First-principles data

Formula	Space group	System	Theory	Remark	Result
the aqueous cleavage of the Si-O bond of Si(OSiH3)2(NH2)-OSiH3 (a cluster model of silicon oxynitride) by water (helped by H3PO4)	-	3 further explicit waters, etchant at 1 mol/L, associative path	ωB97M-V/SMD//B3LYP-D4	this method missed its lab check; the change with temperature is unreliable	overall free-energy barrier ΔG‡ (80 °C, largest climb from the reactants or any earlier minimum) 42.5 kJ mol⁻¹; log10 of the pseudo-first-order Eyring rate constant per bond in s⁻¹ at 80 °C and 1 mol/L etchant 6.6; overall free-energy barrier ΔG‡ (160 °C, largest climb from the reactants or any earlier minimum) 59.8 kJ mol⁻¹; log10 of the pseudo-first-order Eyring rate constant per bond in s⁻¹ at 160 °C and 1 mol/L etchant 5.7
Si(110)/SiO2 interface	-	Si dangling bond (backed by three Si, a centre of the Pb family) near the interface, 0.9 Å into the Si from interface 1, total charge 0, reaction: Si• + NH3 → Si-NH2 + H	LC-ωPBE	one path at one site in one model; the released atom ends up bonded, not free; an end point may not be fully relaxed; more than one step, with one saddle converged; not checked against measurements	saddle-point energy relative to the neutral dangling bond and NH3 at infinite separation 1.34 eV
clean Ge(001)-2×1	-	reaction SiH4(g) → SiH3* + H* (dissociative adsorption) at the two atoms of one dimer (bare Ge and bare Ge), 2.56 nm² cell	RPBE//r2SCAN+rVV10	r2SCAN+rVV10 missed its lab check on barriers	activation energy with respect to the adsorbed reactant 0.54 eV; transition state energy with respect to the isolated reactants 0.75 eV; activation energy for the back reaction 1.59 eV; overall reaction barrier, maximum energy rise from any state to a subsequent state 0.75 eV
InSb (indium antimonide)	F-43m	iron replacing indium at the intrinsic stacking fault on the (111) plane, charge 0	HSE06 on r2SCAN geometries	not checked against measurements; the cell has little or no gap	segregation energy at the site closest to the fault plane (negative = bound) -0.019 eV
an isolated pair of neutral K and Co atoms	-	lowest electronic state found, relative to the separate atoms	scalar-relativistic CCSD(T)	not checked against measurements	potential energy of interaction with the atoms 1.1 Å apart 40.15 eV; potential energy of interaction with the atoms 1.2 Å apart 25.64 eV; potential energy of interaction with the atoms 1.3 Å apart 16.31 eV; potential energy of interaction with the atoms 1.4 Å apart 10.52 eV; potential energy of interaction with the atoms 1.5 Å apart 7.083 eV; potential energy of interaction with the atoms 1.6 Å apart 4.805 eV
the reaction CH2C(O)CHC(C)O* → CH2C(O)CC(C)O* + H* on Mo(321)	-	-	rev-vdW-DF2	not checked against measurements	reaction energy at infinite separation of the adsorbed species -0.05 eV
SrCu2Ga	R-3m	-	r2SCAN + spin-orbit coupling	not checked against measurements	ρλ along the a axis at constant λ 8.98 ×10⁻¹⁶ Ω m²; c-axis ρ₀λ figure of merit in the constant-mean-free-path approximation 48.3 ×10⁻¹⁶ Ω m²; directionally averaged resistivity–mean free path product, constant-λ approximation 12.3 ×10⁻¹⁶ Ω m²
W(001)/o-Hf0.5Zr0.5O2/W(001) heterostructure with excess O at an areal density of 6.0 nm⁻²	-	O vacancy (3.9 Å into the orthorhombic Hf0.5Zr0.5O2 from the electrode's outer plane that the polarization points away from; nearest its centre are O at 2.0 Å, O at 2.1 Å and O at 2.1 Å) in a stack	PBEsol on r2SCAN geometries	atoms' shifts narrowly missed their lab check; one small model of the interface; the stack has a lower, rebuilt form; includes a wider rearrangement of the stack	defect-induced initial-state O 1s core-level shift for one atom 2.0 Å from the defect center -0.01 eV; initial-state ΔBE(O 1s) due to the defect (single atom, lower ΔBE of 2 site types 2.1 Å from defect center) -0.21 eV; initial-state O 1s BE shift due to the defect for the atom with the higher of 2 distinct values 2.1 Å from its center 0.54 eV; defect-induced initial-state Zr 3d core-level shift for one atom 2.2 Å from the defect center 0.14 eV; defect-induced initial-state Hf 4f core-level shift for one atom 2.3 Å from the defect center 0.23 eV; defect-induced initial-state Hf 4f core-level shift for one atom 2.5 Å from the defect center -0.05 eV
Ru (ruthenium)	Fm-3m	Ca substituting for Ru at the (111) coherent twin boundary	RPBE on r2SCAN geometries	not checked against measurements; the reference site may not be converged	segregation energy at the site closest to the fault plane (negative = bound) 0.485 eV; E_seg at the most stable site near the fault, negative for binding -0.143 eV
clean AlN(10-10) surface	-	C atom (in C2H7Si; bonded to 3 H and Si; one of 2 alike) of reacted SiHMe3 (split into C2H7Si (on Al and N) and CH3 (on Al)), coverage 1.08 per nm²	HSE06 ΔSCF on r2SCAN+rVV10 geometries	not checked against measurements; other products may be lower	core-level C 1s binding-energy shift (relative to C bonded to 3 H and Si in gaseous SiHMe3) -0.76 eV
AlMe3 adsorbed on amorphous HfO2 with 6.7 OH per nm²	-	coverage 0.84 per nm², intact	RPBE-D3//r2SCAN+rVV10	not checked against measurements; one small patch, and a learned potential made the glass; a bond of the surface opens	adsorption energy referenced to half a gas-phase Al2Me6 dimer -0.93 eV
polar orthorhombic (Pca21) Hf0.5Zr0.5O2 with Gd on 6.25% of the cation sites and Ta on 6.25% of the cation sites	-	stress-free, one quasi-random Hf14Zr14Gd2Ta2O64 cell	GGA-PBEsol	not checked against measurements	average ion-clamped dielectric constant ε∞ 5.35
InN (indium nitride)	-	aluminum atom occupying an indium lattice site (Al_In), neutral, 1e20 defects/cm³, averaged over directions	PBEsol (partly with r2SCAN force constants) + T-matrix and Boltzmann transport	the same calculation in r2SCAN missed its lab check; the host's gap nearly or wholly closes in this functional	loss of lattice thermal conductivity (LTC) at room temperature 44 %; extra thermal resistivity at room temperature 6.9 m K/kW
β-Si3N4(0001) with 6.0 NH2 and 6.0 NH per nm²	-	etch step (*N)2(*NH)Ti(NH2) + HF(g) + H2O(g) → (*N)2(*NH)TiF + H2O(g) + NH3(g) (HF replacing NH2, with H2O as the proton's relay; Ti in place of the reacting Si atom), 1.50 nm² cell	rev-vdW-DF2//r2SCAN+rVV10	not checked against measurements	total binding energy of the two coadsorbed reactants relative to the free molecules and surface (negative if bound) -1.28 eV; reaction energy from separated reactants to separated products -1.30 eV; reaction energy from separated reactants to adsorbed products -2.03 eV; ΔE_des for removal of both gas-phase products 0.73 eV
GeH(GeH3)F-GeH3 + F⁻ reaction in water (Ge-Ge cleavage, Ge cluster model)	-	3 further explicit waters, etchant at 1 mol/L, associative path	r2SCAN-D4/SMD//B3LYP-D4	this method missed its lab check; the change with temperature is unreliable; ωB97M-V's barriers for Ge and SiGe are far above those from measured etch rates	log10 of the pseudo-first-order Eyring rate constant per bond in s⁻¹ at 80 °C and 1 mol/L etchant -6.2
reaction Rh(acac)3* → Rh(acac)2* + acac* on Si-terminated MnP-type RhSi(011) (axes b < a < c)	-	acac: acetylacetonate	RPBE//rev-vdW-DF2	the path may rise further; only an estimate, as no saddle converged	ETS relative to the gas-phase reactant 1.21 eV